Within PBEsol (partly with r2SCAN force constants) + T-matrix and Boltzmann transport, Sb(Zn) in zinc indium gallium oxide ZnInGaO4 (space group R3m, rhombohedral) (ordered cell, defect charge +2, 1 unpaired e⁻, free-carrier scattering omitted, isotropic average) (remark: the same calculation in r2SCAN missed its lab check on dopants that give free carriers; the defect's scattering is probably a little low; leaves out scattering by the defect's spin or reorientation; the real, disordered material conducts heat much less well) is found to have a κ_lat(300 K) at a defect concentration of 1×10¹⁷ cm⁻³ of 22.7 W m-1 K-1, a κ_lat(300 K) at a defect concentration of 1×10¹⁸ cm⁻³ of 22.5 W m-1 K-1, a κph (T = 300 K, n_def = 1 × 10¹⁹ cm⁻³) of 21.1 W m-1 K-1, a lattice contribution to the thermal conductivity at 300 K with 1 × 10²⁰ defects per cm³ of 15.4 W m-1 K-1 and a kL (300 K, defect conc. 1e21 cm⁻³) of 7.45 W m-1 K-1. Within r2SCAN + T-matrix and Boltzmann transport, Be(Ga) in beta-Ga2O3 (tetrahedral Ga position, defect charge +1, defect conc. 1E20/cm³, carrier–phonon scattering omitted, directional avg.) (remark: this method missed its lab check on dopants that give free carriers) is found to have a lattice thermal conductivity at 300 K with defect scattering from the mass difference only of 17.9 W m-1 K-1. Within r2SCAN + T-matrix and Boltzmann transport, Mo(In) in bixbyite In2O3 (space group Ia-3, cubic) (C2-symmetry In site, charge +2, N↑ − N↓ = 1, free carriers not scattering phonons, 1e20 cm⁻³ defects) (remark: this method missed its lab check on dopants that give free carriers; leaves out scattering by the defect's spin or reorientation) is found to have a lattice thermal conductivity at 300 K with defect scattering from the mass difference only of 13.4 W m-1 K-1. Within PBEsol (partly with r2SCAN force constants) + T-matrix and Boltzmann transport, W(Ga) in α-GaN (1 × 10^20 defects per cm^3, each with charge +1 and 2 unpaired electrons, no phonon scattering by free carriers) (remark: the same calculation in r2SCAN missed its lab check on dopants that give free carriers; the defect's scattering is probably a little low; leaves out scattering by the defect's spin or reorientation; from a small supercell, whose images affect the defect strongly) is found to have a κL (⊥ c, 300 K) of 89.5 W m-1 K-1 and a lattice contribution to the thermal conductivity in the c direction at 300 K of 83.4 W m-1 K-1. Sc(C) in 4H-CSi (4H, h-site C, charge +3, 2 unpaired electrons, Sc off-site, interstitial-plus-vacancy-like, no free-carrier scattering, 1×10²⁰ cm⁻³, direction-averaged) was studied in PBEsol (partly with r2SCAN force constants) + T-matrix and Boltzmann transport (remark: the same calculation in r2SCAN missed its lab check on dopants that give free carriers; leaves out scattering by the defect's spin or reorientation; from a small supercell, whose images affect the defect strongly), where its lattice thermal conductivity at 300 K with defect scattering from the mass difference only equals 270 W m-1 K-1. Within HSE06 (partly with r2SCAN force constants) + T-matrix and Boltzmann transport, Ca on C's site in C (space group Fd-3m) (charge +2, 2 unpaired electrons, no free-carrier scattering, 1e20 defects/cm³) (remark: the same calculation in r2SCAN missed its lab check on dopants that give free carriers; leaves out scattering by the defect's spin or reorientation; may not be converged in the phonon mesh; rough, as its spin state depends on the k-points) is found to have a κ_lat at 300 K with boundary scattering (L = 20 nm) of 60.6 W m-1 K-1, a κ_lat at 300 K with boundary scattering (L = 100 nm) of 157 W m-1 K-1 and a κ_lat at 300 K with boundary scattering (L = 1000 nm) of 295 W m-1 K-1. Within HSE06 (partly with r2SCAN force constants) + T-matrix and Boltzmann transport, S(O) in alpha-Al2O3 (space group R-3c, rhombohedral) (1E20 defects/cm3 of charge +4, S shifted off its lattice site (interstitial-like, adjacent vacancy), no phonon scattering by carriers, direction-averaged) (remark: the same calculation in r2SCAN missed its lab check on dopants that give free carriers; the defect's scattering is probably a little low) is found to have a phonon thermal conductivity at 300 K with defect-induced force-constant changes but no mass difference of 23.3 W m-1 K-1.